At the optB88-vdW level, BaAg₂IrF₈ (P2/m) (remark: doubtful: it includes the strain energy of another functional's geometry) shows a ΔHf of -2.3 eV per atom.

According to GGA-PBEsol, CsMnFeO6 (P-31m) (remark: not the ground state; doubtful) has a magnetization M of 0.3 μB/atom.